First-principles data

Formula; System; Method; Remark; Quadrupole coupling C_Q of ¹¹⁵In [MHz]
InGaZnO4 in the amorphous phase; "In atom (bonded to 5 O and 1 H; to 6 O without the defect; 2.06 Å from the defect) (the lower in coupling of 2 such) at an O vacancy holding two H (charge 0; as two H on metals; the missing O was bonded to 3 In and 1 Ga; nearest metals Ga at 1.7 Å, In at 2.1 Å, In at 2.3 Å, In at 2.6 Å and Zn at 3.4 Å)"; LAK on r2SCAN geometries; "such values missed their lab check, which had only other elements; a learned potential made the glass"; 85